Computed values

compound  system  theory  remark  result
the reaction CCHC* → CHC* + C* on Ru(10-15)  -  optB88-vdW//rev-vdW-DF2  not checked against measurements  reaction energy E$_{rxn}$, non-interacting separate adsorbates -0.65 eV
tetragonal P42/nmc HfO$_{2}$ with La and Mo substituting 6.25% and 3.12% of the cations, respectively  fully relaxed, single Hf$_{29}$La$_{2}$MoO$_{64}$ SQS  GGA-PBEsol  the same calculation in r2SCAN+rVV10 missed its lab check; the tetragonal cell is distorted, and is tetragonal only on average  energy difference from the polar Pca2_1 phase, E − E(Pca2_1) 25.4 meV per formula unit
the gas-phase ligand exchange WF6 + Al(N(CH3)2)3 → W(N(CH3)2)F5 + Al(N(CH3)2)2F  -  PBE0-D3(BJ)//ωB97X-D3(BJ)  not checked against measurements  TS enthalpy at 298 K relative to separated reactants (singlet pathway, step 2 of 2) -87.2 kJ/mol
amorphous SiO2 with 4.1 OH per nm²  (tert-butylimido)tris(dimethylamido)tantalum adsorbed, 1.45 nm² cell, gas at 10 Pa  transition-state theory on optB88-vdW//r2SCAN+rVV10  not checked against measurements; one patch of a glass that a learned potential made; the slab has a lower form  log10 of the equilibrium site occupancy (fraction of sites) by the intact molecule at 250 °C, neglecting reactions -0.5
CN(ads) → C(ads) + N(ads) on CoSi(100) with Co/Si termination  -  RPBE//rev-vdW-DF2  -  reaction barrier measured from the adsorbed reactant 2.55 eV
C$_{2}$H$_{6}$ on AlN(0001) with 75% of top Al sites capped by NH$_{2}$ and 25% by NH$_{3}$  adsorbed without dissociation, 1.00/nm²  r2SCAN+rVV10  the slab has an unscreened polarization field  net atoms-in-molecules (Bader) charge on the adsorbate -0.01 e; vacuum level shift ΔE$_{vac}$ due to adsorption -0.01 eV
CN/Al$_{3}$Ta(110) adlayer system with Al termination  lateral cell area: 1.4 nm²  rev-vdW-DF2  the surface itself rearranges; at best metastable in rev-vdW-DF2; may be far too high, as forms that rebuild the surface were set aside  φ (coverage 9.3 nm⁻²) 5.54 eV
a shorted capacitor of polar (Pca21) Hf0.5Zr0.5O2 (001) between Mo(110) electrodes  8 cation planes thick, ordered alloy, bcc Mo strained to fit the film, abrupt single-domain model, polarization counted from cubic fluorite, polarized from bottom to top, with one O vacancy between cation planes 1 and 2 from the bottom, on a site that is fourfold in the bulk, one per 79 Å², neutral cell, planes counted from the interface that the polarization points away from  r2SCAN+rVV10  not checked against measurements; the defect is spread over several sites  energy shift of the bands in cation layer 1 upon defect formation (E$_{F}$ set to zero) 0.03 eV; energy shift of the bands in cation layer 2 upon defect formation (E$_{F}$ set to zero) -0.23 eV; energy shift of the bands in cation layer 3 upon defect formation (E$_{F}$ set to zero) -0.24 eV; energy shift of the bands in cation layer 4 upon defect formation (E$_{F}$ set to zero) -0.17 eV; energy shift of the bands in cation layer 5 upon defect formation (E$_{F}$ set to zero) -0.12 eV; energy shift of the bands in cation layer 6 upon defect formation (E$_{F}$ set to zero) -0.08 eV